Computed values

As measured, ZnS (phase not stated) has a formation enthalpy of -205.18 kJ/mol (298.15 K).
Q: What does MACE-MPA-0 (machine-learned potential) give for ZnS [P3m1]?
A: The enthalpy of formation is -0.82 eV/atom.

Q: What does PET-OMAD-S (machine-learned potential) give for BaRuN3 [Pmc21]?
A: The enthalpy of formation is -0.31 eV/atom.

Task: estimate the optB88-vdW result for Zr$_2$ScN [P6$_3$/mmc] (remark: doubtful: it includes the strain energy of another functional's geometry).
Answer: enthalpy of formation -1.06 eV/atom

Task: estimate the SevenNet-l3i5 (machine-learned potential) result for Sn4SSeTe2 [P4/mmm].
Answer: enthalpy of formation -0.31 eV/atom

Task: estimate the MS0 result for CdMg$_4$O$_5$ [I4/mmm] (remark: doubtful: it includes the strain energy of another functional's geometry).
Answer: enthalpy of formation -2.46 eV/atom

Q: What does PET-OMat-S (machine-learned potential) give for VW$_3$NiSi$_7$ [Pmm2]?
A: The enthalpy of formation is 0.07 eV/atom.

Q: What does TM give for U$_2$RhCd$_8$ [P4/mmm] (remark: doubtful: it includes the strain energy of another functional's geometry)?
A: The enthalpy of formation is 0.27 eV/atom.

Task: estimate the DFT (r2SCAN) result for Zr2PtCo3Si4 [P-4m2].
Answer: enthalpy of formation -0.80 eV/atom

Task: estimate the PET-OMat-S (machine-learned potential) result for Fe$_5$Co$_2$Ni$_5$ [C2/m].
Answer: enthalpy of formation -0.02 eV/atom

Q: What does DFT (PBEsol) give for SnGe4Se5 [Immm]?
A: The enthalpy of formation is -0.27 eV/atom.

Q: What does BEEF-vdW give for Ti$_2$V$_4$MoWSi$_4$ [Cm] (remark: doubtful: it includes the strain energy of another functional's geometry)?
A: The enthalpy of formation is -0.24 eV/atom.

Task: estimate the DFT (r2SCAN) result for CaZn2O3 [Pmmn].
Answer: enthalpy of formation -2.11 eV/atom